DFT results

amorphous In-Zn oxide (In:Zn = 2:1), H atom (neighbours Zn at 1.66 Å (which has 4 O), Zn at 1.91 Å (4 O), In at 2.35 Å (4 O); nearest O at 2.60 and 2.82 Å) at an O vacancy holding one H (charge 0; as H on metal; the missing O was bonded to 2 In and 1 Zn; nearest metals In at 2.1 Å, In at 2.2 Å, Zn at 2.8 Å, In at 3.5 Å and Zn at 3.7 Å) by HSE06 on r2SCAN geometries (remark: not checked against measurements; a learned potential made the glass; it may ionize in a larger cell; this form is never the stable one in HSE06) → isotropic ¹H hyperfine coupling 27.4 MHz, principal ¹H hyperfine value (smallest in size) 25.0 MHz, principal ¹H hyperfine value (middle in size) 25.7 MHz, principal ¹H hyperfine value (largest in size) 31.6 MHz